Calculated properties

## Co1 Ga1 Mn1 Rh1 (F4̄3m)
SOGGA results
volume: 12.2 Å³ per atom

## VW2Si3C6 (P3m1)
r2SCAN results
volume: 11.4 Å³ per atom

## Pd5 Pt5 Ru2 (Pmma), (2,2) superlattice
GAM results
volume: 15.5 Å³ per atom

## Ag3 Cu3 In2 (R3̄m), (1,1) superlattice
MACE-MPA-0 (machine-learned potential) results
volume: 16.8 Å³ per atom

## Li2Au2Ni (Pmmn), 2 + 2 superlattice
PBEsol results
volume: 14.1 Å³ per atom

## Ni2 Se6 Te1 (P3̄1m)
PBEsol results
volume: 19.7 Å³ per atom

## Cr1 N4 W1 Zn2 (P3m1), (1,1) superlattice
SOGGA results
volume: 9.8 Å³ per atom

## Fe1 Pt2 W1 (P4/mmm)
r2SCAN results
volume: 14.6 Å³ per atom

## As1 N1 Sc2 (R3̄m)
r2SCAN results
volume: 15.5 Å³ per atom

## S1 Se1 Ti2 (P3̄m1), (4,4) superlattice
PET-OMat-S (machine-learned potential) results
volume: 16.0 Å³ per atom

## As1 Ga2 P1 (Pmc2₁), (1,1) superlattice
HSE03 results
volume: 21.7 Å³ per atom

## Ag1 Al1 Co2 (P4/mmm)
LDA results
volume: 12.1 Å³ per atom

## Al1 Be1 Ga1 Te4 (P1), (2,2) superlattice
BEEF-vdW results
volume: 29.9 Å³ per atom

## InAg3Sb (Pmmn)
PET-OMAD-S (machine-learned potential) results
volume: 20.1 Å³ per atom

## In1 Ni4 Y1 (F4̄3m)
r2SCAN results
volume: 14.3 Å³ per atom

## Cd1 Cu1 Ni1 Y1 (R3m)
r2SCAN results
volume: 18.2 Å³ per atom